orthorhombic PdPt2 (Immm) / DFT (PBEsol) / E_f: 0.0 eV per atom
monoclinic SrV4O8 (C2/m) / PBE+U / E_f: -2.6 eV per atom